According to r²SCAN+D4, Bi$_3$S$_4$ (space group R$\bar{3}$m) has a degree of current spin polarization (negative when minority-spin dominated) of 0.00 %, an rms Fermi velocity of 5.23 10⁵ m/s, an ω$_p$ (E ∥ a) of 3.54 eV, a plasma frequency for light polarized along b of 3.54 eV, a plasma energy along the c direction of 0.88 eV and a minimum directional plasma frequency of 0.88 eV.
According to r²SCAN+U, TiNbO$_4$ (space group C2/m) has a bulk modulus K of 234 GPa.
According to r²SCAN+rVV10, a (110) slab of TbPbSn$_2$ (space group P4/mmm) has an E$_{vac}$ − E$_F$ of 4.14 eV.
At the r²SCAN+rVV10 level, Tl$_4$TiO$_4$ (space group Pnma) shows a calculated band gap E$_g$ of 1.42 eV.
At the r2SCAN level, CaScHg$_2$ (space group Fm$\bar{3}$m) shows a cell volume per atom of 23.6 Å^3/atom.
At the r²SCAN+rVV10 level, AgCuGa$_2$Te$_2$Se$_2$ (space group C2) shows a ρ$_{calc}$ of 5.86 g cm⁻³, an energy relative to competing phases of 34 meV per atom and a cohesive energy of the solid of 3.37 eV atom⁻¹.
At the r²SCAN+rVV10 level, Ca2(O2)F2 (space group C2/c) shows a net magnetization of 0.00 Bohr magnetons per atom.
At the r2SCAN level, MgCu$_6$Zn$_5$ (space group P3m1) shows a cell volume per atom of 12.9 Å^3/atom.
According to r2SCAN, Ga$_2$Si$_2$O$_7$ (space group C2/c) has a ρ$_{calc}$ of 4.21 g cm⁻³, an energy relative to competing phases of 27 meV per atom and a cohesive energy of the solid of 5.74 eV atom⁻¹.
According to r²SCAN+U, without spin-orbit coupling, over all directions, Bi2CoMnO6 (space group C2/c) has an average electron effective mass of 0.65 m_0.
According to r2SCAN, CaMgN$_2$ (space group R$\bar{3}$m) has a site magnetic moment (max.) of 0.35 Bohr magnetons, a J$_s$ of 0.00 T and a ferromagnetic stabilization energy relative to the lowest competing magnetic order of -25 meV per magnetic atom.
According to r²SCAN+U, FeGeO$_3$(OH) (space group Pm) has a ΔH$_f$ of -1.61 eV atom⁻¹.